DFT results

compound, space group, functional, net magnetic moment [μB per atom]
NiAgZnBi2, P4/nmm, r²SCAN+rVV10, 0.00